DFT results

## TiAl$_7$ (Fm-3m)
DFT-LDA results
volume: 15 Å³/atom

## Ta4AlSn (I422), on the lattice of Ta4AlGe
vdW-DF3-opt2 results
density of states within about 0.2 eV of the Fermi level: 0.660 states/eV per atom

## Gd2AgZn (P4/mmm)
MS-B86bl results
density of states within about 0.2 eV of the Fermi level: 0.728 states/eV per atom
mean Fermi velocity: 3.517 10⁵ m/s
spin polarisation near the Fermi level: 17.77 %
largest spin moment on one atom: 7.007 μB

## NaLi$_2$Rh$_3$S$_6$ (R-3)
hybrid DFT (HSE06) results
remark: doubtful
mean electron mass: 0.56 m_e

## 1T-niobium disulphide, +2.4% uniaxial strain along [1-100], other dimensions held
r2SCAN+D3(BJ) results
mean distance to the nearest neighbour: 2.476 Å
shortest distance from S to its first shell of neighbours: 2.476 Å
longest distance from S to its first shell of neighbours: 2.486 Å

## Sr$_2$Zn$_3$Al (P-6m2), +2% biaxial strain in the (11-20) plane, other dimensions held
DFT (r2SCAN) results
density of states within about 0.2 eV of the Fermi level: 0.606 states/eV per atom

## NiAuCuIn (P4$_2$22)
DFT-LDA results
remark: doubtful: it includes the strain energy of another functional's geometry
energy relative to the F-43m order: -0.952 meV/atom

## face-centered cubic palladium
MACE-MPA-0 (machine-learned potential) results
longitudinal speed of sound in a polycrystal: 4.214 km/s
transverse speed of sound in a polycrystal: 2.016 km/s
elastic Debye temperature: 270.6 K
experiment: longitudinal speed of sound 4372 m/s (polycrystal, 293 K), transverse speed of sound 1900 m/s (fcc), Debye temperature 274 K (low-temperature value)

## MoPt$_5$Cu$_4$ (P4/mmm)
DFT (PBEsol) results
density of states within about 0.2 eV of the Fermi level: 0.778 states/eV per atom

## CaInAlSe4 (I-4), +2% biaxial strain in the (100) plane
hybrid DFT (HSE06) results
theoretical smallest direct gap: 3.268 eV
hole mass (harmonic mean over directions): 1.247 m_e
energy relative to the unstrained cell: 2.553 meV/atom
mean in-plane stress, positive in tension: 0.696 GPa

## Cu2MgSiSSe3 (Cm), on the lattice of Cu2MnSiSSe3
LC-ωPBE results
theoretical smallest direct gap: 7.028 eV
median energy of the optical transitions: 11.80 eV

## MnBr2 (P4/nbm)
DFT-LDA results
largest spin moment on one atom: 4.727 μB
experiment: MnBr2 (trigonal, P-3m1): ordered moment 5 μB (for Mn, 1.35 K)